Computed values

When the 11 O atoms (those within 4 Å of the defect) at an O vacancy (charge +2; the missing O was bonded to 2 Ga and 1 Zn; nearest metals Ga at 2.1 Å, Ga at 2.4 Å, Ga at 2.8 Å, Ga at 3.0 Å and Zn at 3.2 Å) in amorphous In-Ga-Zn oxide (In:Ga:Zn = 1:4:1) is calculated with r²SCAN (remark: not checked against measurements; a learned potential made the glass; without the cell's charged background, about 0.2 eV higher per unit of positive charge), the mean initial-state O 1s core-level shift (CLS) in binding energy vs. the same atoms without the defect is 0.30 eV. We ran r²SCAN on HSE06 geometries on the (Mg(Hf) + Ti(Hf)) complex in baddeleyite-type hafnium(IV) oxide (charge -1, spin 1/2, about C1 symmetry, nucleus: O with 3 Hf at 2.03 to 2.16 Å, 2.9 Å from the atom with the most spin) (remark: this charge is never the stable one; in a test radical the isotropic part was over 25% off the all-electron value) and found that its isotropic ¹⁷O hyperfine constant A_iso is -5.72 MHz and its axial component of the ¹⁷O hyperfine tensor, (A∥ − A_iso)/2 is -5.88 MHz. We ran harmonic transition-state theory on optB88-vdW//rev-vdW-DF2 on O2 dissociation (O2* → 2 O*) on Rh(211) with 1.7 preadsorbed acac ligands per nm² (1.78 nm² cell, acac: acetylacetonate) (remark: the same calculation in rev-vdW-DF2 missed its lab check on clean surfaces' barriers; any barrier to entering the layer is left out) and found that its log10 of the probability of reaction per impinging gas molecule at 300 °C, provided the layer does not block it is 0.0. When an O atom (bonded to Ru; one of 2 alike) of intact adsorbed RuO4 on chlorinated rutile TiO2(110), with 2.6 terminal Cl and 2.6 bridging Cl per nm² (adsorption density 0.87 nm⁻²) is calculated with r²SCAN ΔSCF on r²SCAN+rVV10 geometries (remark: its lab check passed, but had no case like this; less sure, as electrons probably drifted into a level that the hole pulls down), the O 1s binding energy (referenced to the vacuum level of the adsorbate-free surface, calibrated to one measured line) is 538.06 eV, the O 1s CLS relative to the substrate component is 1.48 eV and the final-state component of the O 1s CLS (referenced to the substrate line) is -0.73 eV. We ran r²SCAN on an O atom (bonded to 4 In; 2.64 Å from the defect) at an O vacancy holding one H (charge +1; as H on metal; the missing O was bonded to 3 In and 1 Zn; nearest metals In at 2.1 Å, In at 2.2 Å, Zn at 2.6 Å, In at 2.7 Å and Zn at 2.9 Å) in amorphous In-Ga-Zn-O (In:Ga:Zn = 3:1:1) (remark: such values missed their lab check; a learned potential made the glass; the sign means little, as η is near 1) and found that its ¹⁷O quadrupole coupling constant (C_Q) is 2.93 MHz and its EFG asymmetry parameter η is 0.90. When a Ga atom (bonded to 4 O; 3.78 Å from the defect) at interstitial H (charge +1; as a hydroxyl; nearest metals Ga at 2.3 Å, Zn at 2.4 Å, Zn at 2.4 Å, Ga at 2.7 Å and Zn at 2.7 Å) in amorphous In-Ga-Zn oxide (In:Ga:Zn = 1:3:2) is calculated with r²SCAN (remark: not checked against measurements; a learned potential made the glass; without the cell's charged background, about 0.2 eV higher per unit of positive charge; with the core hole its sign may differ), the initial-state Ga 1s binding energy relative to the average for gallium in the defect-free film is 0.30 eV and the initial-state contribution to the Ga 1s binding energy shift, referenced to the same atom with no defect present is 0.05 eV. When a Zn atom (bonded to 4 O; 4.00 Å from the defect) at an O vacancy (charge +2; the missing O was bonded to 4 Zn; nearest metals Zn at 1.9 Å, Zn at 1.9 Å, Zn at 2.1 Å, Zn at 2.3 Å and Zn at 3.4 Å) in a-In-Zn-O (cation ratio In:Zn = 1:5) is calculated with r²SCAN (remark: such values missed their lab check; a learned potential made the glass; includes a lasting rearrangement of the glass), the ⁶⁷Zn quadrupolar coupling constant C_Q is 14.0 MHz and the EFG asymmetry parameter η is 0.82. We ran PBEsol on HSE06 geometries on the point defect Ti(Ga) in cubic gallium monophosphide (charge 0, spin 1/2, about D2 symmetry, nucleus: Ga with 4 P at 2.35 to 2.36 Å, 3.89 Å from the atom with the most spin, mean of 4 alike) (remark: another electronic state than HSE06's; the isotropic part lacks core polarization) and found that its ⁶⁹Ga isotropic hyperfine coupling is 115 MHz and its anisotropic part (A∥ − a_iso)/2 of the ⁶⁹Ga hyperfine interaction is 2.61 MHz. When the etch step (*O)(*Si)(*SiF)SiF + F(g) → (*O)(*SiF)SiF2 + *Si• (F• breaking the Si-Si back bond; O inserted in one of its back bonds) on Si(100)-(2×1):F with one F on each dimer atom (periodic surface cell, 1.18 nm² in area) is calculated with HSE06-D3(BJ)//r²SCAN+rVV10 (remark: not checked against measurements; its electronic state is in doubt), the energy of reaction, separated reactants to product is -4.21 eV. We ran HSE06 ΔSCF on r²SCAN+rVV10 geometries on a Cl atom (bonded to Mo; one of 3 alike) of intact adsorbed MoCl5 on α-cristobalite SiO2(101) slab terminated by 2.4 Me3SiO and 2.4 OH groups per nm² of surface (adsorption density 0.61 nm⁻²) (remark: not checked against measurements; one of several forms of this termination; less sure, as electrons probably drifted into a level that the hole pulls down) and found that its Cl 2p3/2 core-level shift (CLS) from the line of Cl bound to H in gas-phase HCl is -3.03 eV. When a freestanding 3.1 nm (110) film of ScAl in Pm-3m, cubic (thickness of 13 atomic planes) is calculated with r²SCAN (remark: not checked against measurements), the formation energy per atom relative to the parent bulk crystal at 0 K is 0.106 eV per atom and the surface excess energy based on nominal area at 0 K is 1.37 J/m2. When the (P(Si) + V(N)) complex in beta-trisilicon tetranitride (3-fold Si-coordinated N site, mean distance 1.74 Å, total magnetic moment 1 μB for q = -1 and 0 μB for q = -2) is calculated with DD-r²SCAN (remark: one charge is never the lowest (negative U); such values missed their lab check), the vertical PL energy, conduction band electron captured by the defect at q = -1 is 0.64 eV, the vertical defect-to-conduction-band transition energy, initial charge -2 is 3.54 eV, the vertical optical emission energy, defect to valence band, charge -2 before capture is 3.41 eV and the Franck-Condon photoionization energy for hole release from charge -1 is 6.31 eV. We ran r²SCAN on interstitial H near the interface of Al2O3 on cation-terminated In0.5Ga0.5As(001) (0.1 Å into the amorphous Al2O3 from interface 1, the upper cation-terminated (001) face of In0.5Ga0.5As against Al2O3, bonded to 1 O at charge +1, bonded to 1 O at charge -1) (remark: one site in one model; the H stays a proton, with its electrons on the stack's own atoms; its depth differs with its charge; the same calculation in HSE06 missed its lab check) and found that its U_eff = E(q+1) + E(q−1) − 2E(q) at q = 0 is -0.33 eV. We ran harmonic transition-state theory on rev-vdW-DF2 on the reaction Al(CH3CH(CH2)CH3)(EtCp)* → Al(EtCp)* + CH3CH(CH2)CH3* on Al-terminated NiAl(100) (remark: this method missed its lab check on barriers; an adsorbate's ring lies on the surface, and has nearly left its metal) and found that its base-10 logarithm of the forward reaction rate constant in s⁻¹ at 200 °C is 6.0, its base-10 logarithm of the forward reaction rate constant in s⁻¹ at 300 °C is 7.1, its base-10 logarithm of the forward reaction rate constant in s⁻¹ at 400 °C is 7.9 and its 300 °C reverse rate constant per site at unit coverages, log10(k/s⁻¹) is 4.1. When the reaction MoCl4* + Si* → MoCl3* + SiCl* on Si-terminated Mo3Si(110) precovered with 8.9 Si per nm² (slab area 1.35 × 10⁻¹⁴ cm² per cell) is calculated with optB88-vdW//rev-vdW-DF2 (remark: the same calculation in rev-vdW-DF2 missed its lab check on clean surfaces' barriers), the barrier height from the separately adsorbed reactants is 0.54 eV and the transition-state energy relative to that on the clean surface, both referenced to the gas phase is 1.35 eV. When polar orthorhombic (Pca21) ZrO2 with Nb on 6.25% of the cation sites and N on 3.12% of the anion sites (stress-free, one quasi-random Zr30Nb2O62N2 cell, lowest unconstrained path found for polarization reversal in 32 formula units) is calculated with HSE06 on r²SCAN+rVV10 geometries (remark: not checked against measurements; its saddle is one of uniform reversal), the barrier height for polarization switching is 34.5 meV per formula unit. When the point defect Pb(Ga) in beta-gallium sesquioxide (charge 0, spin 1/2, on the Ga site with 6 O at a mean 2.00 Å, about Cs symmetry, nucleus: O with 2 Ga at 1.83 to 1.93 Å and 1 Pb at 2.20 Å, 2.2 Å from the atom with the most spin, mean of 2 alike) is calculated with DD-PBE0 on HSE06 geometries (remark: this charge is never the stable one), the isotropic ¹⁷O hyperfine constant A_iso is -87.7 MHz, the axial component of the ¹⁷O hyperfine tensor, (A∥ − A_iso)/2 is -24.3 MHz, the ¹⁷O CQ is 4.57 MHz and the local spin population from Voronoi analysis is 0.144 electrons. We ran PBEsol on HSE06 geometries on the point defect Mo(Si) in beta-carborundum (3C polytype, charge +1, spin 1/2, about D2d symmetry, nucleus: Si with 4 C at 1.88 to 1.89 Å, 4.36 Å from the atom with the most spin, mean of 4 alike) (remark: the isotropic part lacks core polarization) and found that its ²⁹Si Fermi contact term is -1.60 MHz and its b(²⁹Si) (A∥ = a + 2b) is -0.20 MHz. When an O atom (neighbours Ga at 1.84 Å (which has 4 O), Ga at 1.84 Å (4 O), Zn at 2.01 Å (4 O)) in a-Ga-Zn-O (cation ratio Ga:Zn = 1:1) (pristine structure from quench run 8, 1 eV line broadening, absolute energy scale set by the measured peak of ZnO) is calculated with LAK with a full core hole on r²SCAN geometries (remark: not checked against measurements; a learned potential made the glass), the peak absorption cross section at the oxygen K edge (1st peak out of 3) is 1.00 Mb, the oxygen K-edge photoabsorption cross section at peak 2 of 3 is 1.18 Mb and the O K-edge absorption cross section at the 3rd of 3 peaks is 0.35 Mb. When the point defect P(O) in zircon-type hafnium(IV) silicate is calculated with HSE06, the nearest-neighbor P-O distance (charge state +7) is 1.49 Å and the distance of the P atom from the lattice site, charge +7 is 1.46 Å. When the reaction chd* → cyclo[CH2CHCHCHCHCH]* + H* on Ir(111) precovered with 2.9 PF3 per nm² (1.03 nm² cell, chd: 1,3-cyclohexadiene) is calculated with r²SCAN+rVV10//rev-vdW-DF2 (remark: the same calculation in rev-vdW-DF2 missed its lab check on clean surfaces' barriers), the activation energy (Ea) relative to the adsorbed reactant state is 0.55 eV and the transition-state energy relative to that on the clean surface, both referenced to the gas phase is 0.38 eV. We ran RPBE at r²SCAN's lattice on interstitial C next to interstitial H in C in Fd-3m (charge 0, Cs symmetry, local vibrational mode: the highest of 7, mainly a stretch of C-H) and found that its ν_harm is 3707 cm^-1. We ran r²SCAN+rVV10 on an O atom (in CH3O; bonded to C, and to Ta of the surface) of reacted SiMe3(OMe) (split into C3H9Si (on N) and CH3O (on Ta)) on clean (100) facet of the cubic polymorph of TaN (distorted structure) (adsorption density 0.65 nm⁻²) (remark: the thin slab distorts; the surface is metastable, as it has a lower form; other products may be lower) and found that its O–C bond length is 1.39 Å, its O–Ta(surf) bond length is 1.95 Å and its Δz above the uppermost heavy atom of the adsorbate-free surface is 1.5 Å. When gaseous Nb(OH)4F is calculated with ωB97X-D3(BJ), the total dipole moment is 0.13 D. We ran RPBE//r²SCAN+rVV10 on the reaction RuCp2 → Ru(C5H5)* + C5H5* (dissociative adsorption) on Ta(110) clean surface (slab model with a 1.23 nm² lateral cell) (remark: r2SCAN+rVV10 missed its lab check on barriers; a higher saddle may lie on the way; the saddle covers only a later part of the step; the saddle covers only part of the step) and found that its reverse barrier is 1.74 eV. When an In atom (neighbours O at 2.06, 2.09, 2.16, 2.16 and 2.19 Å; nearest metal Zn at 2.99 Å; 4.42 Å from the defect) at an O vacancy with one H 3.0 Å away (charge 0; as H on metal; the missing O was bonded to 2 In and 2 Zn; the metals nearest to the vacant site are In at 1.8 Å, Zn at 2.1 Å, Zn at 2.1 Å, Zn at 2.5 Å and Zn at 3.4 Å) in amorphous In-Ga-Zn-O (In:Ga:Zn = 2:1:3) is calculated with LAK on r²SCAN geometries (remark: not checked against measurements; a learned potential made the glass; the structure isn't a minimum in HSE06; the isotropic part lacks core polarization; this form is never the stable one in HSE06), the ¹¹⁵In isotropic hyperfine coupling constant is 78.3 MHz, the smallest-magnitude eigenvalue of the In-115 hyperfine matrix is 75.3 MHz, the intermediate-magnitude principal value of the ¹¹⁵In hyperfine tensor is 75.8 MHz and the principal hyperfine parameter Aii of ¹¹⁵In (largest in magnitude) is 83.8 MHz. When the point defect N(i) in monoclinic zirconium(IV) oxide (net spin moment: 1 μB for charge +4, 0 μB for charge +3, metastable defect configuration for charge +3) is calculated with r²SCAN (remark: one charge is never the lowest (negative U); such energies were too low in their lab check), the vertical PL energy, conduction band electron captured by the defect at q = +4 is 2.38 eV. We ran optB88-vdW//rev-vdW-DF2 on the reaction Ti(N(CH3)2)3Cp(NH)* → Ti(N(CH3)2)3(Cp)* + NH* on N/Ti-terminated TiN(100) (remark: this method puts whole depositions too far uphill) and found that its energy of reaction with all species adsorbed separately is 0.80 eV. We ran r²SCAN on an O atom (bonded to 1 Ga and 3 Zn at 1.83 to 2.47 Å) in a-Ga-Zn-O (cation ratio Ga:Zn = 1:2) (pristine, quenched model 4) (remark: such values missed their lab check; a learned potential made the glass) and found that its ¹⁷O quadrupole coupling constant (C_Q) is 4.49 MHz and its EFG asymmetry parameter η is 0.43. When the Ru(acac)2(CO)2* → Ru(acac)(CO)2* + acac* step on Ru(0001) with 13.2 Al per 100 Å² preadsorbed (1.59 nm² cell, acac: acetylacetonate) is calculated with r²SCAN+rVV10//rev-vdW-DF2 (remark: the same calculation in rev-vdW-DF2 missed its lab check on clean surfaces' barriers; the surface itself rearranges; the search may have missed a lower arrangement of the layer), the activation energy (Ea) relative to the adsorbed reactant state is 1.13 eV and the transition-state energy relative to the gas-phase reactant is -3.05 eV. When the elementary step *CH3CH(CH3)O → *CH3CHCH3 + *O on the Si/Ti-terminated (131) facet of TiSi2 (C54 structure, a < b < c) is calculated with rev-vdW-DF2 (remark: not checked against measurements), the energy of reaction with all species adsorbed separately is -0.91 eV. We ran r²SCAN on an O atom (bonded to 1 In and 2 Ga; 3.41 Å from the defect) at two interstitial H from a split H2 (charge 0; as one H on metal and a hydroxyl; the metals nearest to either H are In at 1.9 Å, In at 2.4 Å, Ga at 2.4 Å, In at 2.5 Å and In at 2.9 Å) in a-In-Ga-O (cation ratio In:Ga = 3:1) (remark: not checked against measurements; a learned potential made the glass; with the core hole its sign may differ) and found that its initial-state O 1s binding energy relative to the average for oxygen in the defect-free film is 0.31 eV and its initial-state contribution to the O 1s binding energy shift, referenced to the same atom with no defect present is -0.02 eV.